Relaxed structures from a DFT study of the reaction N-H* + Si3H8 → N-SiH2(SiH3)* + SiH4 (first ligand exchange) on β-Si3N4(0001) with 6.0 NH2 and 6.0 NH per nm²

They can include metastable forms, forms that only their symmetry keeps from distorting, and reference structures, such as a clean host or a free molecule. Many lattices were held, and may come from another functional. Learned potentials proposed many of the starting structures, and made any amorphous part.

A slab (53 H, 69 N and 48 Si atoms), relaxed in r2SCAN+rVV10 with the first 60 atoms held:
170
Lattice="13.1581 0 0 -6.5791 11.3953 0 0 0 27.5" pbc="T T F"
H 10.907 0.976 6
H 6.859 1.361 6
H 1.971 1.461 6
H 4.328 4.775 6
H 0.28 5.159 6
H 8.55 5.26 6
H -2.251 8.573 6
H 6.859 8.958 6
H 1.971 9.058 6
H 4.546 1.866 6.36
H -0.657 2.727 6.36
H 9.269 3.005 6.359
H -2.033 5.664 6.36
H 5.922 6.525 6.36
H 2.689 6.803 6.359
H 4.546 9.463 6.36
H -0.657 10.323 6.36
H -3.89 10.602 6.359
N 8.772 0 7.197
Si 10.487 0.212 7.197
Si 7.731 1.379 7.197
Si 1.52 2.207 7.197
N -0.203 2.392 7.197
N 4.609 2.426 7.197
N 8.752 2.779 7.197
N 2.193 3.798 7.197
Si 3.908 4.011 7.197
Si 1.152 5.177 7.197
Si 8.099 6.006 7.197
N -1.97 6.225 7.197
N 6.376 6.191 7.197
N 2.173 6.577 7.197
N -4.386 7.597 7.197
Si -2.672 7.809 7.197
Si 7.731 8.975 7.197
Si 1.52 9.804 7.197
N -0.203 9.989 7.197
N 4.609 10.023 7.197
N -4.406 10.375 7.197
N 4.386 0 8.649
N 10.985 1.02 8.649
N 1.97 1.372 8.649
N 6.783 1.406 8.649
Si 5.059 1.591 8.649
Si -1.152 2.42 8.649
Si 9.251 3.586 8.649
N -2.193 3.799 8.649
N 4.406 4.818 8.649
N 0.203 5.205 8.649
N 8.549 5.171 8.649
Si -1.52 5.389 8.649
Si 5.427 6.218 8.649
Si 2.672 7.384 8.649
N 4.386 7.597 8.649
N -2.173 8.617 8.649
N 1.97 8.969 8.649
N 6.782 9.003 8.649
Si 5.059 9.188 8.649
Si -1.152 10.017 8.649
Si -3.908 11.183 8.649
Si 10.492 0.201 10.101
Si 7.739 1.389 10.101
Si 1.505 2.208 10.102
N -0.22 2.39 10.095
N 4.618 2.413 10.094
N 8.76 2.791 10.093
N 2.193 3.798 10.129
Si 3.914 3.998 10.101
Si 1.16 5.19 10.102
Si 8.085 6.006 10.101
N -1.962 6.21 10.094
N 6.36 6.191 10.094
N 2.182 6.592 10.096
N -4.386 7.596 10.128
Si -2.665 7.796 10.101
Si 7.741 8.986 10.099
Si 1.506 9.803 10.104
N -0.219 9.988 10.092
N 4.618 10.011 10.094
N -4.399 10.39 10.094
N 2.193 11.394 10.13
Si 5.08 9.183 11.549
N 4.386 0.001 11.642
N 10.989 1 11.557
N 1.951 1.376 11.556
N 6.796 1.415 11.553
Si 5.078 1.586 11.556
Si -1.163 2.405 11.559
Si 9.245 3.599 11.555
N 10.964 3.796 11.647
N 4.411 4.802 11.555
N 0.216 5.217 11.555
N 8.531 5.174 11.554
Si -1.504 5.383 11.555
Si 5.417 6.206 11.556
Si 2.666 7.404 11.558
N -2.172 8.6 11.553
N 1.951 8.975 11.561
N 6.798 9.013 11.554
Si -1.165 10.005 11.551
Si -3.911 11.2 11.555
N 4.387 7.598 11.653
N -0.159 2.412 12.941
N 4.567 2.454 12.936
N 8.747 2.721 12.934
N 6.425 6.219 12.938
N -2.015 6.251 12.934
N 2.182 6.517 12.939
N -0.163 10.007 12.928
N 4.577 10.058 12.933
N -4.402 10.323 12.937
Si 10.472 0.228 13.021
Si 7.719 1.357 13.021
Si 1.537 2.206 13.021
Si 3.897 4.023 13.016
Si 1.144 5.158 13.017
Si 8.12 6.005 13.018
Si -2.676 7.824 13.019
Si 7.73 8.959 13.014
Si 1.525 9.806 13.033
N 2.193 3.796 13.18
N -4.383 7.596 13.181
N 2.194 11.391 13.179
H 4.165 1.821 13.628
H 9.498 2.689 13.624
H -0.502 3.083 13.63
H -2.424 5.62 13.624
H 2.957 6.435 13.6
H 6.085 6.899 13.619
H 4.26 9.407 13.645
H -3.642 10.276 13.618
H -0.519 10.649 13.636
N 10.905 1.113 14.437
N 6.723 1.286 14.425
N 2.105 1.374 14.426
N 4.337 4.934 14.421
N 0.14 5.094 14.424
N 8.682 5.172 14.424
N -2.234 8.72 14.429
N 6.728 8.902 14.427
H 5.319 5.139 14.548
H 1.854 7.99 14.523
N 1.918 8.998 14.497
H 1.799 0.421 14.564
H 11.878 1.317 14.62
H 6.074 2.039 14.602
H 8.366 4.223 14.568
H -0.516 5.853 14.554
H -1.251 8.9 14.588
H 6.122 9.696 14.582
H 2.665 9.345 15.079
H 10.391 0.884 15.277
H 7.178 0.962 15.267
H 2.06 1.908 15.284
H 3.912 4.613 15.281
H 0.641 4.897 15.281
H 8.643 5.71 15.279
H -2.693 8.417 15.278
H 7.231 8.665 15.274
H 4.493 9.291 16.362
H 1.488 11.347 16.95
H 1.059 9.087 17.707
Si 4.152 9.828 17.706
Si 1.876 10.305 17.937
H 4.942 11.066 17.928
H 4.555 8.823 18.722
Si 1.515 11.125 20.096
H 6.675 0.117 20.302
H 8.946 0.922 20.331
H 1.871 10.09 21.1

A slab (53 H, 69 N and 48 Si atoms), relaxed in r2SCAN+rVV10 with the first 60 atoms held:
170
Lattice="13.1581 0 0 -6.5791 11.3953 0 0 0 27.5" pbc="T T F"
H 10.907 0.976 6
H 6.859 1.361 6
H 1.971 1.461 6
H 4.328 4.775 6
H 0.28 5.159 6
H 8.55 5.26 6
H -2.251 8.573 6
H 6.859 8.958 6
H 1.971 9.058 6
H 4.546 1.866 6.36
H -0.657 2.727 6.36
H 9.269 3.005 6.359
H -2.033 5.664 6.36
H 5.922 6.525 6.36
H 2.689 6.803 6.359
H 4.546 9.463 6.36
H -0.657 10.323 6.36
H -3.89 10.602 6.359
N 8.772 0 7.197
Si 10.487 0.212 7.197
Si 7.731 1.379 7.197
Si 1.52 2.207 7.197
N -0.203 2.392 7.197
N 4.609 2.426 7.197
N 8.752 2.779 7.197
N 2.193 3.798 7.197
Si 3.908 4.011 7.197
Si 1.152 5.177 7.197
Si 8.099 6.006 7.197
N -1.97 6.225 7.197
N 6.376 6.191 7.197
N 2.173 6.577 7.197
N -4.386 7.597 7.197
Si -2.672 7.809 7.197
Si 7.731 8.975 7.197
Si 1.52 9.804 7.197
N -0.203 9.989 7.197
N 4.609 10.023 7.197
N -4.406 10.375 7.197
N 4.386 0 8.649
N 10.985 1.02 8.649
N 1.97 1.372 8.649
N 6.783 1.406 8.649
Si 5.059 1.591 8.649
Si -1.152 2.42 8.649
Si 9.251 3.586 8.649
N -2.193 3.799 8.649
N 4.406 4.818 8.649
N 0.203 5.205 8.649
N 8.549 5.171 8.649
Si -1.52 5.389 8.649
Si 5.427 6.218 8.649
Si 2.672 7.384 8.649
N 4.386 7.597 8.649
N -2.173 8.617 8.649
N 1.97 8.969 8.649
N 6.782 9.003 8.649
Si 5.059 9.188 8.649
Si -1.152 10.017 8.649
Si -3.908 11.183 8.649
Si 10.494 0.201 10.103
Si 7.74 1.393 10.103
Si 1.504 2.21 10.099
N -0.222 2.391 10.095
N 4.622 2.415 10.093
N 8.761 2.793 10.095
N 2.19 3.801 10.125
Si 3.912 3.998 10.101
Si 1.156 5.188 10.102
Si 8.086 6.008 10.102
N -1.962 6.212 10.093
N 6.36 6.188 10.095
N 2.179 6.592 10.095
N -4.385 7.597 10.124
Si -2.666 7.796 10.1
Si 7.739 8.987 10.105
Si 1.506 9.806 10.093
N -0.216 9.984 10.094
N 4.614 10.008 10.1
N -4.397 10.389 10.09
N 2.192 11.393 10.138
N 1.957 1.382 11.548
Si 2.682 7.394 11.548
Si -3.906 11.206 11.544
N 4.394 0.001 11.636
N 10.976 1.008 11.557
N 6.803 1.419 11.562
Si 5.081 1.586 11.553
Si -1.168 2.41 11.556
Si 9.246 3.608 11.557
N -2.193 3.803 11.646
N 4.401 4.801 11.555
N 0.214 5.231 11.557
N 8.525 5.176 11.557
Si -1.508 5.392 11.559
Si 5.417 6.199 11.557
N 4.391 7.593 11.642
N -2.166 8.597 11.554
N 1.957 8.97 11.556
N 6.802 9.015 11.56
Si 5.086 9.182 11.559
Si -1.169 10.001 11.551
N -0.157 2.42 12.931
N 4.566 2.445 12.932
N 8.76 2.731 12.941
N 6.412 6.208 12.942
N -2.021 6.258 12.94
N -0.154 10.021 12.936
N 4.552 10.052 12.927
N -4.398 10.339 12.917
Si 10.493 0.233 13.033
Si 7.721 1.383 13.033
Si 1.538 2.207 13.014
Si 3.898 4.012 13.019
Si 1.139 5.156 13.02
Si 8.107 6.009 13.024
N 2.182 6.536 12.958
Si -2.698 7.828 13.019
Si 7.738 8.981 13.031
Si 1.536 9.854 12.969
N 8.778 0.01 13.21
N 2.19 3.8 13.16
N 8.758 7.596 13.158
H 4.154 1.814 13.62
H 9.509 2.701 13.633
H -0.497 3.09 13.623
H -2.444 5.627 13.623
H 2.988 6.392 13.581
H -3.661 10.312 13.622
H -0.494 10.713 13.609
H 6.014 6.792 13.676
H 4.616 9.5 13.781
H 1.696 7.865 14.09
N 10.941 1.125 14.43
N 6.72 1.305 14.432
N 2.106 1.386 14.42
N 4.298 4.903 14.423
N 0.146 5.103 14.425
N 8.676 5.188 14.431
N -2.291 8.742 14.416
N 1.907 8.84 14.431
H -0.546 5.83 14.549
N 6.837 9.047 14.472
H 1.803 0.436 14.58
H 11.918 1.349 14.556
H 6.046 2.047 14.568
H 8.346 4.245 14.584
H 5.244 5.171 14.645
H -1.333 8.988 14.608
H 2.937 8.696 14.758
H 6.349 9.873 14.782
H 6.956 8.383 15.221
H 10.513 0.818 15.294
H 7.201 1.082 15.294
H 2.089 1.93 15.273
H 3.759 4.736 15.261
H 0.633 4.903 15.29
H 8.615 5.733 15.282
H -2.799 8.514 15.26
H 5.523 6.925 15.839
H -0.06 9.966 15.756
Si 1.151 9.16 16.046
Si 4.462 7.873 16.356
H 0.713 7.85 16.584
H 3.461 11.209 16.869
H 5.349 8.758 17.202
H 3.864 6.991 17.434
Si 2.488 10.325 17.553
H 1.553 11.223 18.296
H 3.163 9.452 18.535

A slab (53 H, 69 N and 48 Si atoms), relaxed in r2SCAN+rVV10 with the first 60 atoms held:
170
Lattice="13.1581 0 0 -6.5791 11.3953 0 0 0 27.5" pbc="T T F"
H 10.907 0.976 6
H 6.859 1.361 6
H 1.971 1.461 6
H 4.328 4.775 6
H 0.28 5.159 6
H 8.55 5.26 6
H -2.251 8.573 6
H 6.859 8.958 6
H 1.971 9.058 6
H 4.546 1.866 6.36
H -0.657 2.727 6.36
H 9.269 3.005 6.359
H -2.033 5.664 6.36
H 5.922 6.525 6.36
H 2.689 6.803 6.359
H 4.546 9.463 6.36
H -0.657 10.323 6.36
H -3.89 10.602 6.359
N 8.772 0 7.197
Si 10.487 0.212 7.197
Si 7.731 1.379 7.197
Si 1.52 2.207 7.197
N -0.203 2.392 7.197
N 4.609 2.426 7.197
N 8.752 2.779 7.197
N 2.193 3.798 7.197
Si 3.908 4.011 7.197
Si 1.152 5.177 7.197
Si 8.099 6.006 7.197
N -1.97 6.225 7.197
N 6.376 6.191 7.197
N 2.173 6.577 7.197
N -4.386 7.597 7.197
Si -2.672 7.809 7.197
Si 7.731 8.975 7.197
Si 1.52 9.804 7.197
N -0.203 9.989 7.197
N 4.609 10.023 7.197
N -4.406 10.375 7.197
N 4.386 0 8.649
N 10.985 1.02 8.649
N 1.97 1.372 8.649
N 6.783 1.406 8.649
Si 5.059 1.591 8.649
Si -1.152 2.42 8.649
Si 9.251 3.586 8.649
N -2.193 3.799 8.649
N 4.406 4.818 8.649
N 0.203 5.205 8.649
N 8.549 5.171 8.649
Si -1.52 5.389 8.649
Si 5.427 6.218 8.649
Si 2.672 7.384 8.649
N 4.386 7.597 8.649
N -2.173 8.617 8.649
N 1.97 8.969 8.649
N 6.782 9.003 8.649
Si 5.059 9.188 8.649
Si -1.152 10.017 8.649
Si -3.908 11.183 8.649
Si 10.493 0.2 10.102
Si 7.739 1.39 10.102
Si 1.504 2.208 10.101
N -0.22 2.391 10.094
N 4.619 2.414 10.092
N 8.76 2.792 10.093
N 2.192 3.799 10.13
Si 3.914 3.998 10.1
Si 1.158 5.189 10.102
Si 8.086 6.007 10.102
N -1.962 6.211 10.093
N 6.361 6.192 10.094
N 2.183 6.59 10.094
N -4.386 7.598 10.131
Si -2.664 7.797 10.102
Si 7.738 8.988 10.102
Si 1.505 9.802 10.103
N -0.218 9.987 10.093
N 4.617 10.009 10.097
N -4.401 10.389 10.092
N 2.193 11.393 10.137
Si 5.078 1.584 11.55
N 4.385 0 11.634
N 10.988 1 11.555
N 1.95 1.375 11.553
N 6.796 1.42 11.555
Si -1.166 2.407 11.556
Si 9.243 3.602 11.555
N 10.963 3.798 11.644
N 4.413 4.801 11.554
N 0.216 5.226 11.556
N 8.529 5.176 11.556
Si -1.506 5.386 11.557
Si 5.42 6.207 11.556
Si 2.675 7.398 11.552
N -2.165 8.599 11.555
N 1.949 8.968 11.561
N 6.795 9.021 11.56
Si 5.076 9.189 11.56
Si -1.165 10.007 11.552
Si -3.911 11.2 11.551
N 4.39 7.599 11.65
N -0.154 2.424 12.931
N 4.559 2.443 12.93
N 8.749 2.726 12.935
N 6.422 6.221 12.94
N -2.021 6.251 12.936
N 2.207 6.504 12.939
N -0.162 10.037 12.931
N 4.557 10.056 12.944
N -4.394 10.323 12.933
Si 10.472 0.237 13.025
Si 7.716 1.368 13.026
Si 1.538 2.205 13.017
Si 3.898 4.012 13.008
Si 1.145 5.154 13.018
Si 8.119 6.009 13.021
Si -2.68 7.826 13.02
Si 7.73 8.966 13.018
Si 1.528 9.814 13.018
N 8.767 0.003 13.203
N 2.194 3.795 13.174
N -4.386 7.6 13.179
H 4.141 1.81 13.613
H 9.51 2.681 13.615
H -0.497 3.096 13.619
H -2.442 5.619 13.62
H 3.003 6.381 13.572
H 6.079 6.888 13.632
H -3.63 10.269 13.61
H -0.503 10.719 13.611
H 4.184 9.424 13.651
H 1.904 7.898 14.19
N 10.916 1.171 14.399
N 6.71 1.297 14.422
N 2.106 1.376 14.421
N 4.347 4.904 14.42
N 0.143 5.102 14.42
N 8.684 5.175 14.423
N -2.243 8.732 14.421
N 1.987 8.898 14.409
N 6.744 8.928 14.443
H 1.814 0.417 14.548
H 5.335 5.089 14.537
H -0.532 5.846 14.537
H 11.894 1.37 14.555
H 6.037 2.034 14.574
H 8.37 4.223 14.554
H -1.267 8.962 14.556
H 6.101 9.702 14.563
H 7.162 1.01 15.28
H 10.428 0.976 15.261
H 2.041 1.902 15.282
H 3.94 4.541 15.274
H 0.633 4.912 15.284
H 8.615 5.707 15.28
H -2.67 8.419 15.283
H 7.29 8.792 15.286
H 4.319 7.681 15.906
Si 1.643 9.259 16.049
H 6.309 6.295 16.193
H 0.357 10.006 16.224
H 4.63 10.375 16.616
H 1.491 7.976 16.79
Si 5.279 7.112 16.875
H 9.521 0.569 17.199
Si 3.27 10.51 17.196
H 5.959 8.197 17.624
H 4.555 6.254 17.847
H 3.326 10.082 18.621

A slab (53 H, 69 N and 48 Si atoms), relaxed in r2SCAN+rVV10 with the first 60 atoms held:
170
Lattice="13.1581 0 0 -6.5791 11.3953 0 0 0 27.5" pbc="T T F"
H 10.907 0.976 6
H 6.859 1.361 6
H 1.971 1.461 6
H 4.328 4.775 6
H 0.28 5.159 6
H 8.55 5.26 6
H -2.251 8.573 6
H 6.859 8.958 6
H 1.971 9.058 6
H 4.546 1.866 6.36
H -0.657 2.727 6.36
H 9.269 3.005 6.359
H -2.033 5.664 6.36
H 5.922 6.525 6.36
H 2.689 6.803 6.359
H 4.546 9.463 6.36
H -0.657 10.323 6.36
H -3.89 10.602 6.359
N 8.772 0 7.197
Si 10.487 0.212 7.197
Si 7.731 1.379 7.197
Si 1.52 2.207 7.197
N -0.203 2.392 7.197
N 4.609 2.426 7.197
N 8.752 2.779 7.197
N 2.193 3.798 7.197
Si 3.908 4.011 7.197
Si 1.152 5.177 7.197
Si 8.099 6.006 7.197
N -1.97 6.225 7.197
N 6.376 6.191 7.197
N 2.173 6.577 7.197
N -4.386 7.597 7.197
Si -2.672 7.809 7.197
Si 7.731 8.975 7.197
Si 1.52 9.804 7.197
N -0.203 9.989 7.197
N 4.609 10.023 7.197
N -4.406 10.375 7.197
N 4.386 0 8.649
N 10.985 1.02 8.649
N 1.97 1.372 8.649
N 6.783 1.406 8.649
Si 5.059 1.591 8.649
Si -1.152 2.42 8.649
Si 9.251 3.586 8.649
N -2.193 3.799 8.649
N 4.406 4.818 8.649
N 0.203 5.205 8.649
N 8.549 5.171 8.649
Si -1.52 5.389 8.649
Si 5.427 6.218 8.649
Si 2.672 7.384 8.649
N 4.386 7.597 8.649
N -2.173 8.617 8.649
N 1.97 8.969 8.649
N 6.782 9.003 8.649
Si 5.059 9.188 8.649
Si -1.152 10.017 8.649
Si -3.908 11.183 8.649
N 8.773 -0.001 10.132
Si 10.494 0.2 10.102
Si 7.74 1.39 10.101
Si 1.504 2.208 10.101
N -0.22 2.391 10.095
N 4.618 2.415 10.091
N 8.761 2.792 10.094
N 2.193 3.799 10.131
Si 3.914 3.999 10.101
Si 1.159 5.189 10.102
Si 8.084 6.007 10.102
N -1.962 6.21 10.094
N 6.359 6.191 10.096
N 2.182 6.591 10.096
N -4.386 7.597 10.132
Si -2.665 7.796 10.101
Si 7.738 8.987 10.101
Si 1.506 9.804 10.101
N -0.217 9.987 10.091
N 4.618 10.009 10.096
N -4.4 10.389 10.091
Si 5.077 1.584 11.548
Si -1.166 10.006 11.548
Si -3.909 11.201 11.548
N 4.387 0 11.631
N 10.991 1 11.557
N 1.949 1.375 11.553
N 6.796 1.421 11.554
Si -1.165 2.407 11.557
Si 9.245 3.603 11.556
N -2.194 3.798 11.647
N 4.413 4.798 11.558
N 0.217 5.219 11.557
N 8.529 5.176 11.556
Si -1.503 5.384 11.556
Si 5.416 6.206 11.559
Si 2.667 7.4 11.559
N -2.164 8.597 11.553
N 1.95 8.972 11.558
N 6.796 9.019 11.558
Si 5.076 9.185 11.559
N 4.387 7.597 11.654
N -0.16 2.419 12.938
N 4.554 2.438 12.929
N 8.752 2.727 12.937
N -2.014 6.249 12.938
N 6.423 6.222 12.942
N 2.178 6.52 12.941
N -0.167 10.029 12.93
N 4.558 10.048 12.942
N -4.386 10.322 12.929
Si 10.472 0.228 13.021
Si 7.722 1.366 13.018
Si 1.534 2.205 13.017
Si 3.896 4.01 13.013
Si 1.146 5.158 13.02
Si 8.12 6.009 13.021
Si -2.676 7.823 13.017
Si 7.739 8.966 13.011
Si 1.524 9.812 13.015
N 8.768 0.001 13.18
N 2.192 3.794 13.178
N -4.381 7.598 13.178
H 4.133 1.804 13.609
H 9.51 2.68 13.62
H -0.497 3.099 13.621
H -2.439 5.616 13.618
H 2.929 6.48 13.631
H 6.082 6.894 13.631
H 4.143 9.416 13.628
H -3.625 10.273 13.608
H -0.504 10.712 13.61
N 10.909 1.132 14.425
N 6.719 1.295 14.423
N 2.097 1.372 14.422
N 4.361 4.877 14.433
N 0.146 5.09 14.427
N 8.684 5.18 14.426
N -2.238 8.725 14.424
N 6.757 8.944 14.434
N 2.044 8.977 14.435
H 1.794 0.415 14.546
H 5.352 5.055 14.537
H 1.716 8.025 14.545
H 6.107 9.717 14.519
H 11.888 1.341 14.566
H 6.045 2.038 14.553
H 8.372 4.229 14.569
H -0.53 5.832 14.554
H -1.258 8.941 14.552
H 4.398 7.607 15.064
H 10.468 0.821 15.281
H 7.212 1.086 15.282
H 2.019 1.899 15.282
H 3.971 4.494 15.285
H 0.643 4.889 15.285
H 8.632 5.719 15.28
H -2.661 8.394 15.282
H 7.299 8.836 15.284
H 1.917 9.511 15.286
Si 4.414 7.621 16.533
H 6.366 5.092 16.865
H 5.643 10.545 16.894
H 7.54 7.182 17.008
H 3.243 10.581 16.971
H 3.19 6.946 17.056
Si 6.277 6.485 17.376
Si 4.447 9.803 17.373
H 6.22 6.428 18.86
H 4.486 9.784 18.859

A slab (53 H, 69 N and 48 Si atoms), relaxed in r2SCAN+rVV10 with the first 60 atoms held:
170
Lattice="13.1581 0 0 -6.5791 11.3953 0 0 0 27.5" pbc="T T F"
H 10.907 0.976 6
H 6.859 1.361 6
H 1.971 1.461 6
H 4.328 4.775 6
H 0.28 5.159 6
H 8.55 5.26 6
H -2.251 8.573 6
H 6.859 8.958 6
H 1.971 9.058 6
H 4.546 1.866 6.36
H -0.657 2.727 6.36
H 9.269 3.005 6.359
H -2.033 5.664 6.36
H 5.922 6.525 6.36
H 2.689 6.803 6.359
H 4.546 9.463 6.36
H -0.657 10.323 6.36
H -3.89 10.602 6.359
N 8.772 0 7.197
Si 10.487 0.212 7.197
Si 7.731 1.379 7.197
Si 1.52 2.207 7.197
N -0.203 2.392 7.197
N 4.609 2.426 7.197
N 8.752 2.779 7.197
N 2.193 3.798 7.197
Si 3.908 4.011 7.197
Si 1.152 5.177 7.197
Si 8.099 6.006 7.197
N -1.97 6.225 7.197
N 6.376 6.191 7.197
N 2.173 6.577 7.197
N -4.386 7.597 7.197
Si -2.672 7.809 7.197
Si 7.731 8.975 7.197
Si 1.52 9.804 7.197
N -0.203 9.989 7.197
N 4.609 10.023 7.197
N -4.406 10.375 7.197
N 4.386 0 8.649
N 10.985 1.02 8.649
N 1.97 1.372 8.649
N 6.783 1.406 8.649
Si 5.059 1.591 8.649
Si -1.152 2.42 8.649
Si 9.251 3.586 8.649
N -2.193 3.799 8.649
N 4.406 4.818 8.649
N 0.203 5.205 8.649
N 8.549 5.171 8.649
Si -1.52 5.389 8.649
Si 5.427 6.218 8.649
Si 2.672 7.384 8.649
N 4.386 7.597 8.649
N -2.173 8.617 8.649
N 1.97 8.969 8.649
N 6.782 9.003 8.649
Si 5.059 9.188 8.649
Si -1.152 10.017 8.649
Si -3.908 11.183 8.649
N 8.773 -0.001 10.132
Si 10.494 0.2 10.102
Si 7.74 1.391 10.101
Si 1.504 2.208 10.101
N -0.22 2.391 10.095
N 4.618 2.415 10.091
N 8.76 2.793 10.095
N 2.193 3.799 10.132
Si 3.914 3.999 10.101
Si 1.159 5.189 10.102
Si 8.084 6.006 10.102
N -1.962 6.211 10.094
N 6.359 6.19 10.096
N 2.182 6.591 10.096
N -4.387 7.597 10.132
Si -2.665 7.796 10.101
Si 7.738 8.987 10.101
Si 1.506 9.804 10.101
N -0.217 9.987 10.091
N 4.618 10.008 10.096
N -4.401 10.389 10.091
Si 5.077 1.583 11.548
Si -1.166 10.006 11.548
Si -3.909 11.202 11.548
N 4.387 0 11.63
N 10.991 0.999 11.558
N 1.949 1.375 11.553
N 6.796 1.422 11.553
Si -1.164 2.407 11.557
Si 9.246 3.603 11.557
N -2.193 3.798 11.647
N 4.413 4.798 11.558
N 0.217 5.219 11.556
N 8.529 5.176 11.556
Si -1.503 5.385 11.556
Si 5.417 6.205 11.56
Si 2.666 7.4 11.559
N -2.166 8.598 11.553
N 1.95 8.972 11.558
N 6.796 9.02 11.559
Si 5.075 9.184 11.559
N 4.386 7.596 11.654
N -0.16 2.419 12.939
N 4.553 2.436 12.928
N 8.753 2.727 12.939
N 6.424 6.221 12.942
N -2.014 6.251 12.937
N 2.177 6.52 12.942
N -0.167 10.029 12.928
N 4.557 10.046 12.943
N -4.387 10.324 12.929
Si 10.473 0.226 13.021
Si 7.721 1.367 13.018
Si 1.534 2.205 13.018
Si 3.895 4.008 13.011
Si 1.144 5.157 13.02
Si 8.121 6.011 13.02
Si -2.677 7.824 13.018
Si 7.737 8.969 13.013
Si 1.524 9.814 13.012
N 8.769 0.002 13.179
N 2.191 3.794 13.178
N -4.382 7.6 13.179
H 4.131 1.801 13.608
H 9.51 2.679 13.622
H -0.496 3.102 13.62
H -2.436 5.618 13.619
H 2.928 6.481 13.631
H 6.083 6.895 13.629
H 4.144 9.415 13.631
H -3.626 10.276 13.609
H -0.505 10.712 13.609
N 10.913 1.126 14.428
N 6.718 1.294 14.422
N 2.099 1.374 14.424
N 4.366 4.868 14.435
N 0.144 5.086 14.425
N 8.689 5.181 14.423
N -2.239 8.725 14.426
N 6.759 8.944 14.437
N 2.039 8.979 14.435
H 5.36 5.044 14.525
H 1.694 8.033 14.541
H 6.098 9.705 14.537
H 1.794 0.418 14.553
H 11.892 1.345 14.555
H 6.043 2.035 14.556
H 8.378 4.23 14.568
H -0.526 5.831 14.561
H -1.259 8.936 14.558
H 4.399 7.58 14.999
H 10.492 0.795 15.287
H 7.21 1.077 15.279
H 2.024 1.906 15.281
H 3.995 4.456 15.283
H 0.637 4.871 15.282
H 8.647 5.721 15.278
H -2.667 8.397 15.282
H 7.299 8.816 15.285
H 1.902 9.511 15.285
Si 4.42 7.6 16.467
H 6.414 5.131 16.761
H 1.259 7.123 16.823
H 7.569 7.223 16.995
H 4.447 9.009 16.957
H 2.529 5.102 17.069
Si 6.304 6.505 17.315
Si 2.526 6.562 17.364
H 6.216 6.393 18.794
H 2.502 6.716 18.842
